Calculated properties

Q: What does r²SCAN give for Cu21W11Se2S42 (space group C2)?
A: The energy of formation is -0.53 eV/atom.